Calculated properties

Task: estimate the DFT-r2SCAN result for the (11-20) facet of Au2CuSn3 [P6322, No. 182] (11.1 Å film).
Answer: work function 4.5 eV